Computed values

Within r2SCAN, a Zn atom (neighbours O at 1.96, 1.99, 2.03 and 2.05 Å; nearest metal In at 3.16 Å; 2.34 Å from the defect) at an O vacancy (charge +2; the missing O was bonded to 2 In and 2 Zn; nearest metals Zn at 2.3 Å, In at 2.5 Å, Zn at 3.1 Å, Ga at 3.3 Å and In at 3.3 Å) in amorphous InGaZnO<sub>4</sub> with a low mass density of 5.24 g cm⁻³ (remark: such values missed their lab check; a learned potential made the glass) is found to have a quadrupole coupling C_Q of ⁶⁷Zn of 50.3 MHz and a field-gradient asymmetry η of 0.03.
A Zn atom (bonded to 5 O at 1.91 to 2.45 Å) in amorphous In-Ga-Zn oxide (In:Ga:Zn = 2:1:3) (defect-free, quenched sample 2) was studied in HSE06 on r²SCAN geometries (remark: such values missed their lab check; a learned potential made the glass), where its quadrupole coupling C_Q of ⁶⁷Zn equals -23.1 MHz.